We ran PW91 on a neutral Mo vacancy in a sheet of MoReS4 (36-atom cell, from the pure elements) and found that its defect formation enthalpy ΔH_f is 2.19 eV.
When a 2D slab of rhombohedral GaInSe2 (R3m) (4 layers) is calculated with PBEsol+D3, the calculated bandgap energy is 0.56 eV.
When the neutral titanium vacancy (V_Ti) (site 1 of 3) in monoclinic Ti2HfN3 (P2/m) (24-atom cell, from the pure elements) is calculated with GGA-PBE, the defect formation enthalpy ΔH_f is 2.41 eV.
When a mercury-for-indium substitution (Hg_In) in rhombohedral GaInAsSb (R3m) (1 in 7) is calculated with GGA-PBE, the calculated energy separation between the highest filled and lowest empty states is 0.000 eV.
When the (100) facet of monoclinic Li2HfO3 (lithium metahafnate) (C2/m) (14.0 Å film) is calculated with DFT-LDA, the E_surf is 0.72 J m-2.
We ran GGA-PBE on the (100) facet of orthorhombic AlIn2As2Sb (Imm2) (4.4 Å film) and found that its electron affinity (EA) is 3.79 eV.
We ran rev-vdW-DF2 on PbSe (Cmcm) (remark: doubtful) and found that its hole effective mass m_h* harmonically averaged over directions is 0.172 m_e. As measured, PbSe (Fm-3m) has a hole mass of 0.34 m_e (300 K).
When rhombohedral ZnPbSe2 (R3m) is calculated with GGA-PBE (remark: doubtful: it includes the strain energy of another functional's geometry), the formation energy from the elements is -0.42 eV/atom.